Task: estimate the PBEsol on HSE06 geometries result for a defect pair of a phosphorus-for-silicon substitution and a hydrogen interstitial defect in low quartz (SiO2) (charge -1, spin 1/2, about C1 symmetry, nucleus: O with 1 Si at 1.59 Å and 1 P at 1.72 Å, 1.72 Å from the atom with the most spin) (remark: this charge is never the stable one).
Answer: a_iso(¹⁷O) -70.5 MHz, anisotropic part b of the ¹⁷O hyperfine interaction (A∥ = a_iso + 2b) -9.25 MHz, ¹⁷O quadrupole coupling constant -5.45 MHz and Voronoi spin population of the atom 0.070 electrons

Q: What does PBEsol on HSE06 geometries give for Mn on Hf's site in monoclinic HfO2 (P21/c) (charge -1, spin 2, about C1 symmetry, nucleus: O with 3 Hf at 2.06 to 2.11 Å, 2.72 Å from the atom with the most spin)?
A: The a_iso(¹⁷O) is -2.44 MHz, the anisotropic part b of the ¹⁷O hyperfine interaction (A∥ = a_iso + 2b) is -1.15 MHz, the ¹⁷O quadrupole coupling constant is 1.75 MHz and the Voronoi spin population of the atom is 0.022 electrons.

Task: estimate the PBEsol on HSE06 geometries result for C on O's site in α-Al2O3 (R-3c) (charge +3, spin 1/2, about C1 symmetry, nucleus: O with 4 Al at 1.84 to 1.97 Å, 2.61 Å from the atom with the most spin).
Answer: a_iso(¹⁷O) -8.32 MHz, anisotropic part b of the ¹⁷O hyperfine interaction (A∥ = a_iso + 2b) -5.67 MHz, ¹⁷O quadrupole coupling constant 2.05 MHz and Voronoi spin population of the atom 0.034 electrons

Q: What does HSE06 give for a nickel-for-indium substitution in bixbyite In2O3 (charge -1, spin 1, on the In site with 6 O at a mean 2.18 Å, about S6 symmetry, nucleus: O with 3 In at 2.11 to 2.19 Å and 1 Ni at 2.15 Å, 2.15 Å from the atom with the most spin, mean of 6 alike)?
A: The a_iso(¹⁷O) is -17.9 MHz, the anisotropic part b of the ¹⁷O hyperfine interaction (A∥ = a_iso + 2b) is -3.73 MHz, the ¹⁷O quadrupole coupling constant is 1.44 MHz, the asymmetry of the EFG tensor is 0.87, the Voronoi spin population of the atom is 0.035 electrons and the net s-electron spin within the atom's projector augmented-wave sphere is 0.004 electrons.

Task: estimate the PBEsol on HSE06 geometries result for an iron-for-hafnium substitution in HfZrO4 (Pc) (polar orthorhombic phase, Hf and Zr in alternate (001) planes, charge 0, spin 3, about C1 symmetry, nucleus: O with 1 Fe at 2.09 Å, 1 Hf at 2.31 Å and 1 Zr at 2.32 Å, 2.09 Å from the atom with the most spin) (remark: a lower, rearranged state exists; not a gapped ground state in this method).
Answer: a_iso(¹⁷O) -11.6 MHz, anisotropic part b of the ¹⁷O hyperfine interaction (A∥ = a_iso + 2b) -13.2 MHz, ¹⁷O quadrupole coupling constant -8.11 MHz and Voronoi spin population of the atom 0.700 electrons

Task: estimate the r²SCAN on HSE06 geometries result for a tin-for-zinc substitution in wurtzite ZnO (P63mc) (charge +1, spin 1/2, about C3v symmetry, nucleus: O with 4 Zn at 1.97 to 2.02 Å, 3.17 Å from the atom with the most spin) (remark: probably depends on the cell's size; in a test radical the isotropic part was over 25% off the all-electron value).
Answer: a_iso(¹⁷O) -27.3 MHz and anisotropic part b of the ¹⁷O hyperfine interaction (A∥ = a_iso + 2b) -1.39 MHz

Task: estimate the r²SCAN on HSE06 geometries result for Si on Ga's site next to interstitial O in beta-Ga2O3 (C2/m) (charge 0, spin 1/2, on the Ga site with 4 O at a mean 1.84 Å, about C1 symmetry, nucleus: O with 3 Ga at 1.81 to 1.94 Å, 4.43 Å from the atom with the most spin) (remark: this charge is never the stable one; in a test radical the isotropic part was over 25% off the all-electron value).
Answer: a_iso(¹⁷O) -13.8 MHz and anisotropic part b of the ¹⁷O hyperfine interaction (A∥ = a_iso + 2b) -3.71 MHz

Q: What does DD-PBE0 on HSE06 geometries give for a defect pair of a tungsten-for-indium substitution and a vacant indium site in InGaZnO4 (P2/m) (Ga and Zn ordered in rows, charge +1, spin 1/2, on the In site with 6 O at a mean 2.19 Å and the In site with 6 O at a mean 2.19 Å, about C1 symmetry, nucleus: O with 1 Zn at 2.02 Å and 2 In at 2.22 to 2.23 Å, with the most spin)?
A: The a_iso(¹⁷O) is -50.3 MHz, the anisotropic part b of the ¹⁷O hyperfine interaction (A∥ = a_iso + 2b) is -133 MHz, the ¹⁷O quadrupole coupling constant is -14.7 MHz and the Voronoi spin population of the atom is 0.930 electrons.